Computed values

According to r²SCAN+rVV10, an Pb atom adsorbed on free-standing graphene containing a divacancy with 4 O-for-C substitutions around its edge (at the transition state for crossing the sheet) (remark: the spin state depends on the k-mesh; the highest hop lies on one face, not in the crossing) has a μ_Pb (Hirshfeld) of 0.01 μB and a total magnetisation of 0.0 μB. At the r²SCAN+rVV10 level, one Pb atom on a free-standing InSe monolayer missing one Se atom from its upper face (adatom binding site reached from the lower side) shows a μ_Pb (Hirshfeld) of 0.00 μB and a total magnetisation of 0.0 μB.